Zn$_2$MgP$_2$, slab cut parallel to the (11$\bar{2}$0) plane, approximately 8 Å thick, indexed in the unit cell of the ordered structure by optB88-vdW -> electron affinity 3.69 eV